Simulation summary

We ran TASK on V_O near the SiO2/Si0.75Ge0.25(110) interface, Si0.75Ge0.25 strained to Si (0.6 Å into the amorphous SiO2 from interface 2, at a site bonded to 2 Si) (remark: one site in one model; one charge is only metastable; the same calculation in HSE06 missed its lab check) and found that its transition level above valence band of Si0.75Ge0.25 (+1/0) is -3.05 eV.